crystal	space group	system	theory	remark	result
tetragonal SnCr2Te4	I4_1/amd	-	PBEsol+DMFT	-	largest lasting magnetic moment of any d shell in the paramagnetic regime 3.720 μB; max. instantaneous d moment 3.887 μB
TiWCo3Al3	P-4m2	-	PBEsol+DMFT	-	largest lasting magnetic moment of any d shell in the paramagnetic regime 0.502 μB; max. instantaneous d moment 1.660 μB
Ca6NiSb2	P-62m	(10-10) surface, 14.2 Å film	PBEsol+DMFT	-	largest lasting magnetic moment of any d shell in the paramagnetic regime 0.020 μB; max. instantaneous d moment 0.874 μB; quasiparticle mass enhancement factor m*/m_b 1.022
A15 Mo3Ir	-	-	PBEsol+DMFT	-	largest lasting magnetic moment of any d shell in the paramagnetic regime 0.148 μB; max. instantaneous d moment 1.769 μB
monoclinic Pt2Ni8Ga	C2/m	(110)-oriented surface, t_film = 3.5 Å	PBEsol+DMFT	-	largest lasting magnetic moment of any d shell in the paramagnetic regime 0.673 μB; max. instantaneous d moment 1.043 μB; quasiparticle mass enhancement factor m*/m_b 3.398
trigonal BaMnWO6	P312	-	PBEsol+DMFT	-	largest lasting magnetic moment of any d shell in the paramagnetic regime 2.949 μB; max. instantaneous d moment 3.152 μB
trigonal SrRh2O6	P-31m	nickel at the rhodium position, on 1 of 6 sublattice sites	PBEsol+DMFT	-	largest lasting magnetic moment of any d shell in the paramagnetic regime 0.560 μB; max. instantaneous d moment 1.604 μB
hexagonal La3NiSn	P6_3/mmc	(10-10)-oriented surface, t_film = 6.4 Å	PBEsol+DMFT	-	largest lasting magnetic moment of any d shell in the paramagnetic regime 0.054 μB; max. instantaneous d moment 1.038 μB; quasiparticle mass enhancement factor m*/m_b 1.033
CdI2-type VBr2	P-3m1	2D sheet, number of layers: 1	PBEsol+DMFT	not the ground state	largest lasting magnetic moment of any d shell in the paramagnetic regime 2.994 μB; max. instantaneous d moment 3.076 μB
monoclinic AgCrTiS4	P2/m	cadmium at the chromium position, on 1 of 4 sublattice sites	PBEsol+DMFT	-	largest lasting magnetic moment of any d shell in the paramagnetic regime 3.081 μB; max. instantaneous d moment 3.313 μB
B2 NiAl	Pm-3m	V substituting for Ni, 1 in 16	PBEsol+DMFT	-	largest lasting magnetic moment of any d shell in the paramagnetic regime 1.905 μB; max. instantaneous d moment 2.582 μB
gupeiite (Fe3Si)	-	tungsten at the iron position (next to 4 Fe and 4 Si), on 1 of 24 sublattice sites	PBEsol+DMFT	-	largest lasting magnetic moment of any d shell in the paramagnetic regime 2.367 μB; max. instantaneous d moment 2.624 μB